First-principles data

1. formation of [ZrCl5(H2O)]⁻ from [ZrCl4(H2O)2] and Cl⁻ in water with release of H2O: ωB97M-V/SMD//B3LYP-D4 with no outer waters (remark: this method missed its lab check; the method's mean absolute error on like measurements is 8.1 log units) log10 of the complex formation constant at 25 °C 8.0, standard free energy of reaction (ΔG°_r, 25 °C) -45.7 kJ mol⁻¹
2. HfSiO4 (space group I41/amd, No. 141), La dopant on a Si site (La(Si)): DFT-HSE06 (remark: less sure for a partly filled d or f shell; a charge may not be stable; the host's gap may be too narrow; not checked against measurements) (0/−1) CTL above the VBM 2.21 eV, (0/−1) CTL below the CBM 5.00 eV
3. gaseous Ge(OH)(dmamp), name: (1-dimethylamino-2-methyl-2-propoxo)(hydroxo)germanium: B2GP-PLYP-D3(BJ)//ωB97X-D3(BJ) (remark: not checked against measurements) IP_vert 8.18 eV, first adiabatic ionization energy 7.47 eV
4. beta-Ga2O3 (space group C2/m, No. 12), vacant Ga site next to a Ge dopant on a Ga site (Va(Ga)–Ge(Ga)), charge -2, on the Ga site with 4 O at 1.84 to 1.87 Å, atom: O with 2 Ga at 1.84 to 1.93 Å and 1 Ge at 1.94 Å, 1.8 Å from the defect: HSE06 ΔSCF on r2SCAN geometries (remark: such values missed their lab check) O 1s core-level shift relative to the same site in the perfect crystal -1.03 eV, O 1s core-level binding energy shift relative to the average over O sites in the perfect crystal -0.90 eV
5. InCl3 adsorbed on bare α-Al2O3(0001), coverage 0.73 per nm², intact: r2SCAN+rVV10 sum of the net atomic Bader charges over the adsorbate -0.27 e, adsorbate-induced shift of the vacuum level 0.12 eV
6. gas-phase dissociative electron attachment e⁻ + Al(CH2Ph)Cl2 → Al(CH2Ph)Cl + Cl⁻: ωB97M-V//ωB97X-D3(BJ) (remark: not checked against measurements) 0 K thermochemical threshold energy 1.55 eV
7. Ti–Cs pair (neutral atoms, isolated), lowest-energy state found, zero impact parameter, as a function of c.m. collision energy: scalar-relativistic PBE0 (remark: not checked against measurements) minimum interatomic separation R_min in a collision at 1000 eV 0.615 Å, minimum interatomic separation R_min in a collision at 3000 eV 0.4318 Å
8. gaseous FeH2, name: iron dihydride: B2GP-PLYP-D3(BJ)//ωB97X-D3(BJ) (remark: not checked against measurements; spin-contaminated) electron affinity at the fixed neutral geometry 0.65 eV, EA (adiabatic) 0.63 eV, anion VDE 0.65 eV